Si(001)-2x1 with a chemisorbed Cl layer, band of the symmetric Si-Cl stretch of Cl bonded to Si (mixed with the Ge-Si stretch of Si bonded to three Cl and Ge; skeletal bend at Si bonded to three Cl and Ge; one mode per cell) at the reacting site after the step SiCl2(g) + Cl* → SiCl3* (at a surface Ge atom next to Si), supercell cross-section 2.4 nm² by r2SCAN+rVV10 (remark: not checked against measurements; this method's intensities are noisy on Si and Ge, and weak ones by twofold or more; the product may have lower forms) -> IR intensity per cell with the field normal to the surface 19 km/mol
a-SiO$_{2}$ with 4.1 surface OH sites per nm², band of the antisymmetric Hf-Cl stretch of Cl bonded to Hf (mixed with the torsion of OH bonded to Si; one mode per cell) at the reacting site after the step O-H* + HfCl4 → O-HfCl3* + HCl, supercell cross-section 1.5 nm² by r2SCAN+rVV10 (remark: not checked against measurements; one small patch, and a learned potential made the glass; the product may have lower forms; less sure, as it couples to atoms that were held) -> IR intensity per cell with the field normal to the surface 0.5 km/mol
hydroxylated α-Al$_{2}$O$_{3}$(0001) surface with 15.3 bridging OH groups per nm², band of the rock of CH3 bonded to N (mixed with the antisymmetric deformation of CH3 bonded to N; the highest in wavenumber of 3 such; one mode per cell) at the reacting site after the step O-H* + SiMe2(NMe2)2 → O-SiMe2(NMe2)* + HNMe2, supercell cross-section 1.4 nm² by DFT-PBEsol (remark: not checked against measurements; the product may have lower forms) -> IR intensity per cell with the field normal to the surface 5.1 km/mol
hydroxylated m-ZrO$_{2}$(-111) (4.5 μ-OH per nm²), band of the umbrella of CH3 bonded to Si (3 modes per cell) at the reacting site after the step O-H* + SiMe3(NMe2) → O-SiMe3* + HNMe2, supercell cross-section 1.3 nm² by DFT-PBEsol (remark: not checked against measurements; the product may have lower forms; rough, from few k-points) -> sum of the two in-plane components of the infrared intensity per cell 86 km/mol
(0001) surface of β-Si$_{3}$N$_{4}$ bearing 6.0 NH$_{2}$ and 6.0 NH per square nanometer, band of the N-H stretch of hydrogen-bonded NH2 bonded to two Si (the higher in wavenumber of 2 such; one mode per cell) at the reacting site after the step N-H* + MoCl5 → N-MoCl4* + HCl, supercell cross-section 1.5 nm² by r2SCAN+rVV10 (remark: not checked against measurements; the product may have lower forms) -> IR intensity per cell with the field normal to the surface 89 km/mol
AlN(10-10) surface with each top-layer Al capped by one NH$_{2}$ and each top-layer N by one H, band of the antisymmetric Mo-O stretch of O bonded to Mo (mixed with the twist of NH2 bonded to Al and Mo; one mode per cell) at the reacting site after the step N-H* + MoO2Cl2 → N-MoO2Cl* + HCl, supercell cross-section 0.9 nm² by r2SCAN+rVV10 (remark: not checked against measurements; the product may have lower forms) -> IR intensity per cell with the field normal to the surface 6.4 km/mol
H-terminated Ge(100)-(2×1) (one H per dimer atom), band of the rock of CH3 bonded to N (the 2nd highest in wavenumber of 3 such; 3 modes per cell) at the reacting site after the step Ge-H* + Hf(NMe2)4 → Ge-Hf(NMe2)3* + HNMe2, supercell cross-section 1.3 nm² by DFT-PBEsol (remark: not checked against measurements; the product may have lower forms; rough, from few k-points) -> sum of the two in-plane components of the infrared intensity per cell 4.2 km/mol
hydroxylated monoclinic HfO$_{2}$(-111) slab carrying 2.3 bridging and 2.3 terminal OH groups per square nanometer, band of the antisymmetric C-H stretch of CH3 bonded to C (2 modes per cell) at the reacting site after the step O-H* + ZnEt2 → O-ZnEt* + C2H6, supercell cross-section 1.3 nm² by rev-vdW-DF2 (remark: not checked against measurements; the product may have lower forms) -> IR intensity per cell with the field normal to the surface 38 km/mol